Simulation summary

We ran r²SCAN on Al₅P₂As₂Sb [Imm2, #44] (at 2 GPa) (remark: without LO-TO splitting) and found that its highest zone-center phonon is 446 cm-1.
We ran r²SCAN on zinc telluride (+3% shear strain between [001] and [110]) and found that its static dielectric constant is 11. Experiment gives unstrained ZnTe (cubic, F-43m) a static permittivity of 9.7 (298 K).
We ran r²SCAN on NiAgCu2 [P2/m] and found that its lattice constant a is 4.465 Å, its lattice constant b is 2.664 Å, its lattice constant c is 4.490 Å, its density is 9.633 g/cm³, its mean distance to the nearest neighbour is 2.600 Å and its β of the conventional cell is 108.6 °.
We ran PBEsol+D3(BJ) on copper tin chloride (Cu₂SnCl₆) [R3, #146] (-3% biaxial strain in the (0001) plane) and found that its calculated band gap is 0.7 eV.